First-principles data

MoAsTe2 [P-3m1] by optB86b-vdW -> ΔHf -0.2 eV/atom
Tc2P(210) slab [Pnma] by r2SCAN -> specific surface energy 2.2 J m⁻²
Zr2Sc6KN9(0001) slab [P-3m1] by r2SCAN -> work function Φ 1.8 eV
Ba3Rh2O9 [R-3c] by r2SCAN -> shear modulus 35 GPa, elastic modulus 93 GPa
LiP3 [Cmcm] by r²SCAN+rVV10 -> density 2.15 g cm⁻³, energy above the convex hull of competing phases 95 meV per atom, cohesive energy 3.33 eV/atom, total density of states (TDOS) at EF 0.23 per eV per atom
CoMn3Si4(11-20) slab [R3] by r2SCAN -> specific surface energy 1.8 J m⁻²
Hf7O8N4 [P-1] by r2SCAN -> ΔHf -3.1 eV/atom
Ge2Si [P42/ncm] by the study of doping limits (r²SCAN, against HSE06's band edges) -> p-type doping limit above the VBM -0.76 eV, n-type Fermi-level pinning position below the conduction band edge -0.88 eV
PbGe5O12 [P-31m] by r2SCAN -> shear modulus 118 GPa, elastic modulus 299 GPa
La2Th2UO10 [R-3m] by r2SCAN -> density 8.69 g cm⁻³, cohesive energy 7.46 eV/atom
Sc4As2S3 [P-3m1] by r²SCAN+rVV10 -> shear modulus 28 GPa, elastic modulus 71 GPa
InAg2Y2 [P4/mbm], neutral Va_In by r2SCAN -> change in total cell magnetization due to one vacancy 0.00 Bohr magnetons
Ta7RhLi4O22 [C2] by r²SCANh -> magnetic moment per atom 0.0 Bohr magnetons per atom
BiGd3O6 [P-3m1] by r2SCAN -> highest magnetic moment on any atom 6.84 Bohr magnetons, μ_0M_s 0.00 T, E(lowest non-FM order) − E(FM) -4 meV per magnetic atom
TiMgS2 [P6_3/mmc] by r2SCAN -> atomic volume 16 Å^3/atom
Zr2TlS4 [P2_1/m], compare: mixture by RPBE against the same mixture relaxed again -> RPBE energy relative to the mixture of competing phases -19 meV per atom